Simulation summary

Si–O bond cleavage in the silicon oxynitride cluster model Si(OSiH₃)₂(NH₂)-OSiH₃ by HF₂⁻ in aqueous solution, 1 M etchant, 3 more waters treated explicitly, associative channel by LC-ωPBE-D3(BJ)/SMD//B3LYP-D4 (remark: this method missed its lab check; probably overstates the barrier, as another protonated group would leave first) → ΔG‡(25 °C, largest rise from reactants or any earlier minimum) 75.5 kJ/mol, log10 of the pseudo-first-order Eyring rate constant per bond in s⁻¹ at 25 °C and 1 mol/L etchant -0.4
one W atom on free-standing graphene with a N-substituted C monovacancy (3 N atoms replacing the rim atoms) by r2SCAN+rVV10 (remark: not checked against measurements; leaving the opening costs more; a lower state that displaces an atom of the sheet isn't counted) → energy barrier for passing through the monolayer from its lowest-energy site 3.14 eV
a-In–Ga–Zn–O with cation ratio In:Ga:Zn = 1:1:4, 11 O atoms (those within 4 Å of the defect) at an O vacancy holding one H (charge -1; as H on metal; the missing O was bonded to 1 In, 1 Ga and 1 Zn; nearest metals Ga at 2.0 Å, In at 2.1 Å, Zn at 2.4 Å, In at 3.2 Å and Zn at 3.5 Å) by DFT (r2SCAN) (remark: not checked against measurements; a learned potential made the glass; it may ionize in a larger cell; metals trap two of the electrons, and in HSE06 such forms are almost never as stable as charge +1; without the cell's charged background, about 0.2 eV higher per unit of positive charge) → average initial-state O 1s core-level binding energy shift relative to the same atoms in the defect-free structure -0.02 eV
H:Si₀.₅Ge₀.₅(100)-2×1 (two H per dimer, one on each atom), reaction Si-H* + ZrCl4 → Si-ZrCl3* + HCl (ligand exchange on a hydrogen-ended surface), 1.22 nm² surface cell by transition-state theory on rev-vdW-DF2//r2SCAN+rVV10 (remark: not checked against measurements; one random arrangement of the alloy; the products lie above the transition state) → log10 k (s⁻¹) for barrier crossing from the adsorbed state, 300 °C -0.1, log10 k (s⁻¹) for barrier crossing from the adsorbed state, 400 °C 1.9
a-In–Ga–Zn–O with cation ratio In:Ga:Zn = 3:1:2, Zn atom (with a share of the trapped electrons; neighbours O at 1.95, 2.03 and 2.06 Å; nearest metal Ga at 2.42 Å; 1.85 Å from the defect) at an O vacancy (charge 0; the missing O was bonded to 1 In, 1 Ga and 2 Zn; nearest metals Ga at 1.8 Å, Zn at 1.9 Å, Zn at 2.4 Å, In at 2.5 Å and In at 3.4 Å) by DFT (r2SCAN) (remark: a learned potential made the glass) → s-electron gain inside the atomic sphere vs. the same atom with no defect 0.07
gas-phase dissociative electron attachment e⁻ + BF3(py) → BF2(py)⁻ + F, py: pyridine by r2SCAN-D4//ωB97X-D3(BJ) (remark: not checked against measurements) → thermodynamic threshold energy at 0 K 5.31 eV
bare Ru(0001) surface, ordered monolayer of the thiol C2H6S (R-SH → RS* + ½ H2, R = ethyl), Γ = 4.54 molecules nm⁻², 2/cell by BEEF-vdW on rev-vdW-DF2 geometries (remark: this kind of calculation missed its lab check; such changes were mostly too negative) → overlayer-induced change in work function ΔW -2.15 eV
amorphous SiO₂ surface at a coverage of 4.1 OH per nm², surface O atom (bonded to H and Si, and to Si of the adsorbate; donating an H bond to O; 0.1 Å below the adsorbate-free surface's top heavy atom) beside intact adsorbed SiCl2, adsorbate coverage of 0.69 per nm² by r2SCAN ΔSCF on r2SCAN+rVV10 geometries (remark: its lab check passed, but had no case like this; one small patch, and a learned potential made the glass; the surface is metastable, as it has a lower form; at best metastable, as a reacted form is lower) → O 1s BE (vs. E_vac of the adsorbate-free surface, one-point calibration to experiment) 539.13 eV, EB(O 1s) − EB(substrate O 1s) 0.93 eV, O 1s BE shift from the substrate line (initial-state part only) 1.09 eV, core-hole screening contribution to the O 1s BE shift relative to the substrate signal -0.16 eV
a-In–Ga–Zn–O with cation ratio In:Ga:Zn = 2:1:1, In atom (bonded to 5 O; to 6 O without the defect; 3.33 Å from the defect) at an O vacancy holding one H (charge +1; as H on metal; the missing O was bonded to 3 In and 1 Ga; nearest metals In at 2.0 Å, Ga at 2.0 Å, In at 2.7 Å, In at 3.3 Å and Ga at 3.6 Å) by HSE06 on r2SCAN geometries (remark: such values missed their lab check, which had only other elements; a learned potential made the glass) → ¹¹⁵In nuclear quadrupole coupling constant (C_Q) -334 MHz
amorphous phase of Ga₂O₃, one H2 molecule, single-cell bottleneck in a ring containing 4 gallium and 4 oxygen atoms, center-to-nearest-atom distance 1.98 Å in the pristine glass, closest approach 1.89 Å between H and O by transition-state theory on r2SCAN+rVV10 (remark: not checked against measurements; a learned potential made the glass; for the intact gas, which may also react with the glass; uncertain by an order of magnitude or more; a real film may be far more permeable) → common logarithm of that cell's permeation coefficient in mol/(m s Pa) for a dilute gas at 25 °C -41.1, common logarithm of that cell's permeation coefficient in mol/(m s Pa) for a dilute gas at 200 °C -31.0, common logarithm of that cell's permeation coefficient in mol/(m s Pa) for a dilute gas at 400 °C -25.9
NH₃ adsorbed on the Ir(111) surface by optB88-vdW//rev-vdW-DF2 (remark: the same calculation in rev-vdW-DF2 missed its lab check) → ΔE_ads (negative for stable adsorption) -1.28 eV
silicon (100)-(2×1) surface with one OH group and one hydrogen atom per dimer and the groups lined up on one side of the row, band of the Si-O stretch of OH bonded to Si (4 modes per cell), cell area 1.2 nm² by rev-vdW-DF2 (remark: not checked against measurements) → out-of-plane IR intensity per cell 220 km/mol